r2SCAN+rVV10 gives monoclinic La6Co2N (#12) a mean atomic volume of 28.8 Å3/atom.

r2SCAN+rVV10 predicts that monoclinic Tl2LaPuSe4 (#10) has a mean atomic volume of 30.8 Å3/atom.

r2SCAN predicts that hexagonal Ca2PtIn3 (#194) has a mean atomic volume of 23.5 Å3/atom.

r2SCAN predicts that orthorhombic TlSrAlF6 (#74) has a mean atomic volume of 15.8 Å3/atom.

r2SCAN+rVV10 gives BaPrAgSe2S (Cmcm) a mean atomic volume of 27.0 Å3/atom.

r2SCAN gives rhombohedral La2Rh3Ge (#166) a mean atomic volume of 19.0 Å3/atom.

r2SCAN+rVV10 predicts that triclinic AgAuBr3 (#2) has a mean atomic volume of 27.2 Å3/atom.

r2SCAN predicts that tetragonal Hf2Rh2Ag (#127) has a mean atomic volume of 17.8 Å3/atom.

r2SCAN gives tetragonal CaMgRhGe2 (#119) a mean atomic volume of 19.0 Å3/atom.

r2SCAN gives Na3SmTm2O6 (C2/m) a mean atomic volume of 13.7 Å3/atom.

r2SCAN+rVV10 predicts that rhombohedral GaGeS (#166) has a mean atomic volume of 22.1 Å3/atom.

r2SCAN gives hexagonal Ti6CuGa2 (#189) a mean atomic volume of 16.2 Å3/atom.